First-principles data

SG4 predicts that B2 Rh1 in Pmmn, orthorhombic has a density of states within about 0.2 eV of the Fermi level of 0.478 states/eV per atom. HISS gives B2 CoGa in Pm-3m, cubic (at 20 GPa) a density of states within about 0.2 eV of the Fermi level of 0.221 states/eV per atom and a mean Fermi velocity of 4.228 10⁵ m/s. hybrid DFT (HSE06) predicts that TaW5Mo4 in P4/mmm (+3% biaxial strain in the (001) plane) (remark: doubtful) has a density of states within about 0.2 eV of the Fermi level of 0.343 states/eV per atom. DFT (r2SCAN) predicts that Si2 Y1 in P6/mmm, hexagonal (ε_[0001] = -1%, uniaxial) has a density of states within about 0.2 eV of the Fermi level of 0.554 states/eV per atom, a mean Fermi velocity of 7.380 10⁵ m/s, an energy relative to the unstrained cell of 0.796 meV/atom and a uniaxial stress, positive in tension of -1.234 GPa. WC predicts that Ni6 Pd1 Pt1 in Fm-3m, cubic has a density of states within about 0.2 eV of the Fermi level of 1.593 states/eV per atom, a spin polarisation near the Fermi level of -72.47 % and a largest spin moment on one atom of 0.684 μB. DFT (r2SCAN) gives MgPd2Ag in Fm-3m a density of states within about 0.2 eV of the Fermi level of 0.186 states/eV per atom and a mean Fermi velocity of 10.18 10⁵ m/s. DFT (r2SCAN) gives Ag5 Al4 in P-1, triclinic (ε_[001] = -1.5%, uniaxial) a density of states within about 0.2 eV of the Fermi level of 0.193 states/eV per atom, an energy relative to the unstrained cell of 1.724 meV/atom and a uniaxial stress, positive in tension of -2.372 GPa. optB88-vdW predicts that Ru1 Ta2 in C2/m, monoclinic (ε_[100] = -1.2%, uniaxial) has a density of states within about 0.2 eV of the Fermi level of 0.716 states/eV per atom.